Task: estimate the HSE06 hybrid DFT result for ZrVSi [P-62m].
Answer: density of states within about 0.2 eV of the Fermi level 0.378 states/eV per atom, spin polarisation near the Fermi level -46.07 % and largest spin moment on one atom 2.029 μB

Q: What does MACE-MPA-0 (machine-learned potential) give for LiBSe₂ [I-42d] (uniaxial strain ε = -1.5% along [001])?
A: The energy relative to the unstrained cell is 0.495 meV/atom and the uniaxial stress, positive in tension is -0.570 GPa.